First-principles data

Within phonons alone in r2SCAN, at 300 K, KSnC3Sb (P-3m1, #164) is found to have a r2SCAN electron mean free path at 300 K of 32.5 nm.